IrTa (Pmma, no. 51), r2SCAN structure, axes b < c < a
functional: HSE
Sharvin conductance per unit area through the (111) plane: 0.952 ×10¹⁵ S/m²

Re3As7 (Im-3m, no. 229), r2SCAN structure
functional: GGA-PBEsol
Sharvin conductance per unit area through the (001) plane: 0.270 ×10¹⁵ S/m²
Sharvin conductance per unit area through the (110) plane: 0.271 ×10¹⁵ S/m²
Sharvin conductance per unit area through the (111) plane: 0.273 ×10¹⁵ S/m²

WC-type TaN, r2SCAN structure
functional: LAK
remark: its Fermi surface is small, so slight doping could change this greatly
Sharvin conductance per unit area through the (0001) plane: 0.0180 ×10¹⁵ S/m²
Sharvin conductance per unit area through the (10-10) plane: 0.0288 ×10¹⁵ S/m²
Sharvin conductance per unit area through the (11-20) plane: 0.0287 ×10¹⁵ S/m²
Sharvin conductance per unit area through the (10-11) plane: 0.0248 ×10¹⁵ S/m²

Rh7Mg4P6 (Im-3m, no. 229), r2SCAN structure
functional: GGA-PBEsol
Sharvin conductance per unit area through the (001) plane: 0.248 ×10¹⁵ S/m²
Sharvin conductance per unit area through the (110) plane: 0.262 ×10¹⁵ S/m²
Sharvin conductance per unit area through the (111) plane: 0.270 ×10¹⁵ S/m²